Simulation summary

Crystal  Space group  Functional  Result
CoKO2  P4/nmm  r²SCAN+U  u_rms of K along c at 298 K 0.126 angstrom; rms thermal displacement of K atoms normal to the c axis at 298 K 0.112 angstrom; u_rms of Co along c at 298 K 0.082 angstrom; rms thermal displacement of Co atoms normal to the c axis at 298 K 0.078 angstrom; u_rms of O along c at 298 K 0.103 angstrom; rms thermal displacement of O atoms normal to the c axis at 298 K 0.099 angstrom
AlB2-type MgB2  P6/mmm  r²SCAN  u_rms of Mg along c at 298 K 0.072 angstrom; rms thermal displacement of Mg atoms normal to the c axis at 298 K 0.069 angstrom; u_rms of B along c at 298 K 0.071 angstrom; rms thermal displacement of B atoms normal to the c axis at 298 K 0.060 angstrom
triclinic CaGe2O5  -  r²SCAN  u_rms(Ca) along a at 298 K 0.075 angstrom; u_rms(Ca) along b at 298 K 0.076 angstrom; u_rms of Ca along c at 298 K 0.102 angstrom; u_rms(Ge) along a at 298 K 0.059 angstrom; u_rms(Ge) along b at 298 K 0.057 angstrom; u_rms of Ge along c at 298 K 0.057 angstrom
LaAgGeTe3  P21/m  r²SCAN+rVV10  u_rms(Ag) along a at 298 K 0.153 angstrom; u_rms(Ag) along b at 298 K 0.124 angstrom; u_rms of Ag along c at 298 K 0.119 angstrom; u_rms(La) along a at 298 K 0.107 angstrom; u_rms(La) along b at 298 K 0.086 angstrom; u_rms of La along c at 298 K 0.103 angstrom
Sr6YCrB6O18  R-3  r²SCAN+U  u_rms of B along c at 298 K 0.073 angstrom; rms thermal displacement of B atoms normal to the c axis at 298 K 0.078 angstrom; u_rms of O along c at 298 K 0.084 angstrom; rms thermal displacement of O atoms normal to the c axis at 298 K 0.093 angstrom
GaZnAsS  R3m  r²SCAN  u_rms of S along c at 298 K 0.085 angstrom; rms thermal displacement of S atoms normal to the c axis at 298 K 0.091 angstrom
AlAgSeS  I212121  r²SCAN  u_rms(Se) along a at 298 K 0.112 angstrom; u_rms(Se) along b at 298 K 0.119 angstrom; u_rms of Se along c at 298 K 0.127 angstrom; u_rms(S) along a at 298 K 0.112 angstrom; u_rms(S) along b at 298 K 0.112 angstrom; u_rms of S along c at 298 K 0.122 angstrom
Cs2S3  Cmc21  r²SCAN+rVV10  u_rms(Cs) along a at 298 K 0.185 angstrom; u_rms(Cs) along b at 298 K 0.159 angstrom; u_rms of Cs along c at 298 K 0.179 angstrom; u_rms(S) along a at 298 K 0.166 angstrom; u_rms(S) along b at 298 K 0.173 angstrom; u_rms of S along c at 298 K 0.180 angstrom
Ru3Ta  I4/mmm  r²SCAN  u_rms of Ta along c at 298 K 0.064 angstrom; rms thermal displacement of Ta atoms normal to the c axis at 298 K 0.063 angstrom; u_rms of Ru along c at 298 K 0.059 angstrom; rms thermal displacement of Ru atoms normal to the c axis at 298 K 0.061 angstrom
InCuPr  P-62m  r²SCAN  u_rms of Pr along c at 298 K 0.097 angstrom; rms thermal displacement of Pr atoms normal to the c axis at 298 K 0.093 angstrom; u_rms of Cu along c at 298 K 0.110 angstrom; rms thermal displacement of Cu atoms normal to the c axis at 298 K 0.106 angstrom; u_rms of In along c at 298 K 0.097 angstrom; rms thermal displacement of In atoms normal to the c axis at 298 K 0.092 angstrom
VSr2O4  P21/c  r²SCAN+U  u_rms(Sr) along a at 298 K 0.091 angstrom; u_rms(Sr) along b at 298 K 0.085 angstrom; u_rms of Sr along c at 298 K 0.091 angstrom; u_rms(V) along a at 298 K 0.073 angstrom; u_rms(V) along b at 298 K 0.072 angstrom; u_rms of V along c at 298 K 0.078 angstrom
Al3YN4  Cm  r²SCAN  u_rms(N) along a at 298 K 0.070 angstrom; u_rms(N) along b at 298 K 0.069 angstrom; u_rms of N along c at 298 K 0.069 angstrom